DFT results

Compound; Space group; System; Method; Remark; Result
Li2F; P-3m1; -; DFT-PBEsol; -; "N(E) within ~0.2 eV of E_F 0.135 states/eV per atom; free-carrier plasma energy averaged over all directions 4.444 eV; ħω_p,ab 5.356 eV; c-axis unscreened plasma energy 1.365 eV; directionally averaged resistivity–mean free path product 20.28 10⁻¹⁶ Ω m²; ab-plane ρ × λ 13.96 10⁻¹⁶ Ω m²"
GaRe3; Pm-3n, #223; -; DFT (r2SCAN); -; N(E) within ~0.2 eV of E_F 0.709 states/eV per atom
ordered Sn0.25Si0.75; P3m1, #156; -; DFT (r2SCAN); -; N(E) within ~0.2 eV of E_F 0.072 states/eV per atom
AsGaLi; P63/mmc, #194; -; WC; doubtful; N(E) within ~0.2 eV of E_F 0.186 states/eV per atom
C3Si2W; I-4m2, #119; -; DFT (LDA); -; N(E) within ~0.2 eV of E_F 0.526 states/eV per atom
CuAl2-type Ta2Ni; I4/mcm; -; DFT-PBE; -; N(E) within ~0.2 eV of E_F 0.984 states/eV per atom
hcp lutetium; -; ε_[0001] = +1%, uniaxial; DFT-PBEsol; -; "N(E) within ~0.2 eV of E_F 1.632 states/eV per atom; ⟨v_F⟩ 3.232 10⁵ m/s; free-carrier plasma energy averaged over all directions 4.350 eV; ħω_p,ab 3.688 eV; c-axis unscreened plasma energy 5.438 eV; directionally averaged resistivity–mean free path product 9.372 10⁻¹⁶ Ω m²"
YGa2; P6/mmm; -; DFT-PBE; -; "N(E) within ~0.2 eV of E_F 0.418 states/eV per atom; ⟨v_F⟩ 6.413 10⁵ m/s"